First-principles data

Q: What does transition-state theory on r2SCAN+rVV10 (no better than guessing on published processes) give for the initial uptake of isopropoxodimethylaluminium with no inhibitor on clean Ru(0001) vs. amorphous Al2O3 with 7.2 OH/nm² (precursor partial pressure 10 Pa) (remark: this method missed its lab check on sticking probabilities; first steps on ideal surfaces, not a film's selectivity; one patch of a glass that a learned potential made; the slab has a lower form; this approach missed its lab check on selectivity; uptake on Al2O3 may be too high; uptake on Ru(0001) may be too high)?
A: The log10 of the uptake rate ratio of Ru(0001) to Al2O3 at 150 °C is 0.0, the log10 of the uptake rate ratio of Ru(0001) to Al2O3 at 250 °C is 0.0 and the log10 of the uptake rate ratio of Ru(0001) to Al2O3 at 350 °C is 0.0.